We ran r2SCAN on Sr4Bi3 (space group I-43d) and found that its superconducting pairing gap is 0.046 meV, its London penetration length is 130 nm, its coherence length ξ is 710 nm, its phonon-enhanced Sommerfeld coefficient is 21 mJ/(K² mol of formula units), its spin-summed density of states at the Fermi energy is 0.86 per eV per atom and its plasma frequency is 1.8 eV.